Simulation summary

NiCl2 in No. 186, free-standing 2D crystal, 3-layer stack / HSE06 / magnetization M 0.7 μB per atom
(001)-oriented ScMnGe surface in No. 129, 6.7 Å thick / PBEsol / magnetization M 0.7 μB per atom
(110)-oriented Ni2MnIn surface in No. 225, 8.4 Å thick / PBEsol / magnetization M 1.1 μB per atom
(100)-oriented DyNi2Ge2 surface in No. 139, 8.1 Å thick / r²SCAN / magnetization M 0.9 μB per atom